Compound & Symmetry & System & Theory & Remark & Result & observed \\
\hline
diamond cubic Si & Fd-3m & Pt on Si's site next to Sb on Si's site, in its lowest form at each charge & DD-r²SCAN & the spin is unsure & trap level E$_t$ − E$_v$ (+/0) 0.54 eV; pressure derivative of the (+1/0) level position above the valence-band maximum 3 meV/GPa; pressure coefficient of E$_C$ − ε(+1/0) -20 meV/GPa & - \\
MgZn$_3$Se$_4$ (magnesium zinc selenide) & P$\bar{4}$3m & F$_\text{Se}$ center, chemically ordered alloy & DD-RSH-CAM & this method missed its lab check & trap level E$_t$ − E$_v$ (+/−) 2.68 eV; trap depth E$_c$ − E$_t$ (+/−) 0.69 eV & - \\
additional zinc atom in the amorphous Y$_2$O$_3$ matrix & - & ensemble mean over amorphous models, lowest-energy site in each & r²SCAN+rVV10 on r²SCAN geometries & not checked against measurements; a learned potential made the glass & trap level E$_t$ − E$_v$ (2+/0) 2.87 eV & - \\
rutile GeO$_2$ & - & Ir$_\text{Ge}$ center, global-minimum configuration found for each charge state & DFT-r2SCAN & not checked against measurements & trap level E$_t$ − E$_v$ (+/0) 0.85 eV; pressure derivative of the (+1/0) level position above the valence-band maximum 1 meV/GPa; pressure coefficient of E$_C$ − ε(+1/0) 50 meV/GPa & - \\
Al_ads on free-standing monolayer puckered SnSe & - & - & r²SCAN+rVV10 + SOC & such values missed their lab check & trap level E$_t$ − E$_v$ (2+/+) -0.27 eV; trap depth E$_c$ − E$_t$ (2+/+) 1.57 eV; charge-state transition energy E(+2/+1) on the absolute vacuum scale -4.92 eV; trap level E$_t$ − E$_v$ (+/−) 1.07 eV; trap depth E$_c$ − E$_t$ (+/−) 0.23 eV; charge-state transition energy E(+1/-1) on the absolute vacuum scale -3.57 eV & - \\
α-quartz SiO$_2$ & P3$_2$21 & Hf$_\text{Si}$-F$_\text{O}$ complex, net magnetization 0 μB (q = +1), 1 μB (q = 0), metastable geometry for q = +1 & DFT-HSE06 & it has rearranged away from the named sites; one charge is never the lowest (negative U) & trap level E$_t$ − E$_v$ (+/0) 5.56 eV; trap depth E$_c$ − E$_t$ (+/0) 2.26 eV & - \\
rutile SnO2 & P42/mnm & N on O's site, net spin 1 μB at charge +4 and 2 μB at charge +3, in a metastable form at charge +3 & DD-r²SCAN & it has rearranged away from the named sites; the same atoms are lower as another defect; one charge is never the lowest (negative U) & trap level E$_t$ − E$_v$ (4+/3+) 2.85 eV; trap depth E$_c$ − E$_t$ (4+/3+) 1.14 eV & - \\
InAlP2 & P-4m2 & interstitial Pt & DD-RSH-CAM & a lower state may be missing; spin-orbit coupling matters here, and is left out; less sure for a partly filled d or f shell; a charge may not be stable; this method missed its lab check & trap level E$_t$ − E$_v$ (2+/+) 0.02 eV; trap depth E$_c$ − E$_t$ (2+/+) 2.36 eV & - \\
MgO (magnesium oxide) & - & Na$_\text{Mg}$-B$_\text{Mg}$ complex, global-minimum configuration found for each charge state & DFT-r2SCAN & not checked against measurements & trap level E$_t$ − E$_v$ (0/−) 5.38 eV; pressure derivative of the (0/-1) level position above the valence-band maximum 3 meV/GPa; pressure coefficient of E$_C$ − ε(0/-1) 58 meV/GPa & - \\
4H-SiC & P63mc & Si on C's site next to interstitial O, on the quasi-cubic site of C, net spin 1 μB at charge +1 and 0 μB at charge 0 & HISS & one charge is never the lowest (negative U); this method missed its lab check & trap level E$_t$ − E$_v$ (+/0) 1.34 eV; trap depth E$_c$ − E$_t$ (+/0) 2.34 eV & - \\
monoclinic ZrO2 & P21/c & Cd on Zr's site, net spin 2 μB at charge +2 and 1 μB at charge +1 & DD-r²SCAN & the same atoms are lower as another defect; the host itself traps this carrier about as well & trap level E$_t$ − E$_v$ (2+/+) 0.77 eV; trap depth E$_c$ − E$_t$ (2+/+) 5.24 eV & - \\
Al$_7$BN$_8$ & Cm & Ru$_\text{i}$ center, chemically ordered alloy & G₀W₀@r²SCAN + r²SCAN relaxation energies & a lower state may be missing; less sure for a partly filled d or f shell; an unsure finite-size correction; the host's gap may be too narrow; not converged with the cell's size; not checked against measurements & trap level E$_t$ − E$_v$ (3+/2+) 1.25 eV & - \\
rhombohedral AlLaO$_3$ & R$\bar{3}$c & V$_\text{Al}$ center, net magnetization 0 μB (q = -1), 1 μB (q = -2) & DD-r²SCAN & one charge is never the lowest (negative U) & trap level E$_t$ − E$_v$ (−/2−) 1.49 eV; trap depth E$_c$ − E$_t$ (−/2−) 4.76 eV & - \\
Si replacing one Ge atom in isolated 1L puckered GeSe & - & - & r²SCAN+rVV10 + SOC & an unsure charge correction; such values missed their lab check & trap level E$_t$ − E$_v$ (2+/+) -0.63 eV; trap depth E$_c$ − E$_t$ (2+/+) 2.20 eV; charge-state transition energy E(+2/+1) on the absolute vacuum scale -5.60 eV; trap level E$_t$ − E$_v$ (0/2−) 1.70 eV; trap depth E$_c$ − E$_t$ (0/2−) -0.13 eV; charge-state transition energy E(0/-2) on the absolute vacuum scale -3.27 eV & - \\
single Ti adatom on 4% biaxially tensile-strained freestanding monolayer 2H-WSe$_2$ & - & - & r²SCAN+rVV10 + SOC & a shallow level, mostly set by the cell's size; depends on the cell's size; the same atoms are lower as another defect; such values missed their lab check & trap level E$_t$ − E$_v$ (+/0) 0.58 eV; trap depth E$_c$ − E$_t$ (+/0) 0.38 eV; charge-state transition energy E(+1/0) on the absolute vacuum scale -4.68 eV & - \\
β-Si3N4 & P63/m & C on Si's site next to Hf on Si's site, in its lowest form at each charge & DD-r²SCAN & its two charges lie on unlike sites or axes; not checked against measurements & trap level E$_t$ − E$_v$ (+/0) 1.28 eV; pressure derivative of the (+1/0) level position above the valence-band maximum -11 meV/GPa; pressure coefficient of E$_C$ − ε(+1/0) 26 meV/GPa & - \\
ZnO (zinc oxide) & - & Au$_\text{Zn}$ center, net magnetization 1 μB (q = 0), 0 μB (q = -1) & HISS & this method missed its lab check & trap level E$_t$ − E$_v$ (0/−) 2.04 eV; trap depth E$_c$ − E$_t$ (0/−) 1.42 eV & ZnO (P63mc): defect level above the valence band = 0.45 eV (for Au, acceptor, photoluminescence), defect level above the valence band = 450 meV (for Au, acceptor, on Zn site) \\
ferroelectric LiNbO3 & R3c & Ag on Li's site & DFT-HSE06 & a less sure level; less sure for a partly filled d or f shell; a charge may not be stable; the host's gap is unsure & trap level E$_t$ − E$_v$ (+/0) 1.76 eV; trap depth E$_c$ − E$_t$ (+/0) 3.37 eV & - \\
ferroelectric LiTaO3 & R3c & Pd on Ta's site & r²SCAN with HSE06 band edges + a polaron self-interaction correction & less sure for a partly filled d or f shell; a charge may not be stable; the host's gap is unsure & trap level E$_t$ − E$_v$ (+/0) 1.25 eV; trap depth E$_c$ − E$_t$ (+/0) 4.19 eV; trap level E$_t$ − E$_v$ (0/−) 1.35 eV; trap depth E$_c$ − E$_t$ (0/−) 4.08 eV & - \\
isolated germanium adatom on an unsupported 2H-MoSe$_2$ monolayer & - & - & rev-vdW-DF2 & such values missed their lab check & trap level E$_t$ − E$_v$ (2+/+) -0.05 eV; trap depth E$_c$ − E$_t$ (2+/+) 1.54 eV; charge-state transition energy E(+2/+1) on the absolute vacuum scale -5.58 eV; trap level E$_t$ − E$_v$ (+/0) 0.60 eV; trap depth E$_c$ − E$_t$ (+/0) 0.89 eV; charge-state transition energy E(+1/0) on the absolute vacuum scale -4.93 eV & - \\
additional silver atom in the amorphous In$_2$O$_3$ matrix & - & ensemble mean over amorphous models, lowest-energy site in each & DD-PBE0 on r²SCAN geometries & not checked against measurements; a learned potential made the glass & trap level E$_t$ − E$_v$ (2+/+) 1.37 eV & - \\
HfZrO$_4$ (hafnium zirconium oxide) & P$\bar{1}$ & Ag$_\text{i}$ center, chemically ordered alloy & G₀W₀@r²SCAN + r²SCAN relaxation energies & a lower state may be missing; less sure for a partly filled d or f shell; the carriers may be the host's own; an unsure finite-size correction; the host's gap may be too narrow; not converged with the cell's size; not checked against measurements & trap level E$_t$ − E$_v$ (3+/2+) 1.11 eV & - \\
Ga7AlAs8 & F-43m & Ir on Ga's site, an ordered alloy, on the 4a site with 4 As neighbours at a mean 2.46 Å & DFT-HSE06 & spin-orbit coupling matters here, and is left out; less sure for a partly filled d or f shell; a charge may not be stable & trap level E$_t$ − E$_v$ (2+/+) 0.12 eV; trap depth E$_c$ − E$_t$ (2+/+) 1.37 eV & - \\
additional silver atom in the amorphous Ga$_2$O$_3$ matrix & - & ensemble mean over amorphous models, lowest-energy site in each & PBEsol on r²SCAN geometries & not checked against measurements; a learned potential made the glass & trap level E$_t$ − E$_v$ (2+/+) 0.28 eV & - \\